First-principles data

Compound, Space group, System, Method, Remark, Result
rocksalt TiN, Fm-3m, -, PBE, without LO-TO splitting, maximum zone-center phonon frequency (no LO-TO splitting) 505 1/cm
α-cristobalite SiO2, P41212, -, PBEsol, -, energy per atom referenced to the C2221 structure -0.48 meV per atom
F12 Sn1 Tl4 V1, P-3m1, -, MACE-MPA-0 (machine-learned potential), -, bulk modulus B 25 GPa
cubic K3Sb, -, at 2 GPa, PET-OMAD-S (machine-learned potential), without LO-TO splitting, maximum zone-center phonon frequency (no LO-TO splitting) 132 1/cm